DFT results

compound & symmetry & case & method & result & lab value \\
\hline
Sr2HoNbO6 & #87 & - & DFT-r2SCAN & volume 14 Å³/atom & - \\
Sc4Bi3Se & #166 & - & r2SCAN+rVV10 & formation energy -1.1 eV/atom & - \\
NaPrO2 & I41/amd & - & a thermal average over PBEsol's bands (fitted to HSE06's) & electrons' conductivity mass on HSE06's bands 0.420 mₑ & - \\
Y2ZrN3 & #164 & - & phonons alone in r2SCAN, at 300 K & mean free path of electrons at 300 K in r2SCAN, with any correction for spin-orbit coupling 8.9 nm; phonon-limited resistivity at 300 K in r2SCAN, with any correction for spin-orbit coupling 21.14 μΩ cm & - \\
alpha-CdSO4 & Pmn21 & - & rev-vdW-DF2 & formation energy -1.4 eV/atom & formation enthalpy -926.17 kJ/mol (298 K) \\
hexafluoroethane & #12 & (131) face & r2SCAN+rVV10 & surface energy 0.1 J/m2 & - \\
tetragonal zirconia & - & - & DFT-HSE06 & formation energy -3.6 eV/atom & ZrO2 (phase not stated): formation enthalpy -1098 kJ/mol (298.15 K) \\
V2Mn3Ga & #65 & - & DFT-r2SCAN & width of the hyperbolic range of photon energy 0.00 eV; chroma C* 1; lightness L* 76; redness a* -1; yellowness b* -1; least plasma energy over polarisations 3.67 eV & - \\
TiGeO4 & Cmmm & - & DFT-HSE06 & lattice thermal conductivity along a at 300 K by the Boltzmann equation in HSE06 13.90 W/(m K); lattice thermal conductivity along b at 300 K by the Boltzmann equation in HSE06 16.12 W/(m K); lattice thermal conductivity along c at 300 K by the Boltzmann equation in HSE06 26.88 W/(m K); free path beyond which half of the heat is carried at 300 K by the Boltzmann equation in HSE06 24.9 nm; mean lattice thermal conductivity with one isotope of each element at 300 K by the Boltzmann equation in HSE06 19.26 W/(m K); share of the heat-carrying phonons' scattering that is by four-phonon collisions at 300 K by the Boltzmann equation in HSE06 7.3 % & - \\
Sr4Fe4O11 & #65 & - & DFT-r2SCAN & density 5.44 g/cm³; energy above competing phases -15 meV/atom; cohesive energy 5.35 eV/atom & - \\
AgIn2SbTe2 & I-4m2 & - & DFT-r2SCAN & formation energy -0.3 eV/atom & - \\
MnFe6Sn & #65 & - & DFT-r2SCAN & magnetic moment 2.5 μB/atom & - \\
Ba3Ir(CN)3 & #176 & - & strained cells' levels (r2SCAN, without spin-orbit coupling) & holes' deformation potential 1.7 eV & - \\
Na3Cu2FeO6 & #12 & - & Boltzmann equation in the hybrid HSE06 & share of the lattice thermal conductivity that is tunnelling between modes at 300 K by the Boltzmann equation in HSE06 4.33 %; mean width of the phonons, as a share of their frequency, at 300 K by the Boltzmann equation in HSE06 1.54 % & - \\
La3Ga4Ge4 & #10 & - & DFT-r2SCAN & density 6.30 g/cm³; energy above competing phases 9 meV/atom; cohesive energy 4.21 eV/atom; states at Fermi level 0.14 per eV per atom & - \\
YRu2O6 & #162 & - & DFT-r2SCAN & density 5.78 g/cm³; energy above competing phases 41 meV/atom; cohesive energy 5.64 eV/atom & - \\